At the r²SCAN on r²SCAN+rVV10 geometries level, a free-standing (-111) slab of monoclinic (P21/c) ZrO2 with 6 cation layers (with 2 H2O taken up on each face, doped with 1 La for Zr and 1 interstitial H per 44 Å² cell, dopants in the middle layers) (remark: not checked against measurements; sensitive to the arrangement of H) shows a magnitude of the change on doping in the vacuum-level step of 0.36 eV.